DFT results

Q: What does r2SCAN + spin-orbit coupling give for electrons as charge carriers in CuLaS2 [P2_1/c]?
A: The Seebeck coefficient at 900 K and a carrier concentration of 1e+18 cm⁻³ is -680 uV/K, the Seebeck coefficient at 900 K and a carrier concentration of 1e+19 cm⁻³ is -483 uV/K, the Seebeck coefficient at 900 K and a carrier concentration of 1e+20 cm⁻³ is -294 uV/K and the Seebeck coefficient at 900 K and a carrier concentration of 1e+21 cm⁻³ is -137 uV/K.

Task: estimate the HSE06 + spin-orbit coupling result for holes in Sr6YRh(BO3)6 [R-3] (remark: The holes are so heavy that they may hop rather than move in bands, which the calculation assumes).
Answer: Seebeck coefficient at 900 K and a carrier concentration of 1e+18 cm⁻³ 774 uV/K, Seebeck coefficient at 900 K and a carrier concentration of 1e+19 cm⁻³ 576 uV/K, Seebeck coefficient at 900 K and a carrier concentration of 1e+20 cm⁻³ 377 uV/K and Seebeck coefficient at 900 K and a carrier concentration of 1e+21 cm⁻³ 172 uV/K

Task: estimate the HSE06 + spin-orbit coupling result for electrons as charge carriers in SrGe4O9 [P321].
Answer: Seebeck coefficient at 900 K and a carrier concentration of 1e+18 cm⁻³ -513 uV/K, Seebeck coefficient at 900 K and a carrier concentration of 1e+19 cm⁻³ -317 uV/K and Seebeck coefficient at 900 K and a carrier concentration of 1e+20 cm⁻³ -140 uV/K

Task: estimate the r2SCAN + spin-orbit coupling result for electrons as charge carriers in alpha-sodium metathioantimonite.
Answer: Seebeck coefficient at 900 K and a carrier concentration of 1e+18 cm⁻³ -703 uV/K, Seebeck coefficient at 900 K and a carrier concentration of 1e+19 cm⁻³ -512 uV/K, Seebeck coefficient at 900 K and a carrier concentration of 1e+20 cm⁻³ -315 uV/K and Seebeck coefficient at 900 K and a carrier concentration of 1e+21 cm⁻³ -128 uV/K